Calculated properties

NbNiSn in F-43m, at 4.5 GPa; r²SCAN; volume 17 Å³ per atom